Computed values

At the SevenNet-0 (machine-learned potential) level, Zn substituting for Al in L12 TiAl3 in Pm-3m (1 in 24) shows a ΔE$_{sub}$ of 0.22 eV.

At the MACE-MPA-0 (machine-learned potential) level, C on the N site (site 2 of 8) in ScInN$_2$ in No. 160 (substitution level 1/24) shows a ΔE$_{sub}$ of 3.01 eV.